Calculated properties

According to r²SCAN, Ga2Rh5As (space group Pbam, #55) has a B0 of 204 GPa.
According to r²SCAN, Ga2BeSe4 (space group I-42m, #121) has a volume of 22.5 Å^3/atom.
At the r2SCAN+rVV10 level, chalcopyrite AGS (space group I-42d, #122) shows a magnetization M of 0.00 Bohr magnetons per atom.
According to r²SCAN, LaTlSe2 (space group R-3m, #166) has a r2SCAN-calculated ε_inf of 7.04.
At the HSE level, Sr2SbBr (space group R-3m) shows a calculated band gap of 1.61 eV.
According to r²SCAN, Ag2SrGe2 (space group I4/mmm, #139) has a B0 of 69 GPa.